First-principles data

According to LDA, RbAlO₂ [I4̄2d] has an electron band mass of 0.37 m0.

At the r2SCAN+SOC level, MgAg₂SiSSe₃ [Cm] shows an electron band mass of 0.19 m0.

According to LDA, SnGeSe2 [P21/c] has an electron band mass of 0.27 m0.

At the r2SCAN+D3(BJ) level, a sheet of Hf3S5Te [P31m] (1 layer) shows an electron band mass of 0.44 m0.

At the r2SCAN+D3(BJ)-ATM level, Cs₃H₂F [Immm] (remark: doubtful) shows an electron band mass of 0.76 m0.

According to r2SCAN+D3(BJ), γ-H₄NI has an electron band mass of 0.30 m0.

According to PBEsol, BaCa₄Te₅ [C2/m] (remark: doubtful) has an electron band mass of 0.35 m0.

According to TM, AgTeI [C2/m] (remark: doubtful) has an electron band mass of 0.23 m0.

At the optB86b-vdW level, Hg₃InGa₂Te₃I₃ [P31m] shows an electron band mass of 0.11 m0.

According to r2SCAN+rVV10, Sn₂GeSSe₅ [Cm] (remark: doubtful) has an electron band mass of 0.35 m0.

At the rVV10 level, Mo₂S₃Te [Pmc2₁] (remark: doubtful) shows an electron band mass of 0.66 m0.

According to LDA, RbKBi₂O₄ [C2] has an electron band mass of 0.91 m0.

According to TASK, Bi2Sb2S3Te3 [P2/m] has an electron band mass of 0.32 m0.

At the vdW-DF-C09 level, CaMgSn₂O₆ [R3] shows an electron band mass of 0.30 m0.

According to PBEsol, SrSn₂Se₃ [Pmc2₁] (remark: doubtful: the gap is so narrow that the bands may be inverted) has an electron band mass of 0.15 m0.

At the EV93 level, a 2D form of AsSeCl [C2/m] (1-layer slab) shows an electron band mass of 0.57 m0.